First-principles data

Na3LiCu4O4 (space group Imm2, #44) | r2SCAN (remark: doubtful: the cell and its end members may not have kept one structure) | energy of mixing ΔE_mix (reference states: LiCuO and NaCuO, both in space group I4/mmm): 31.41 meV atom⁻¹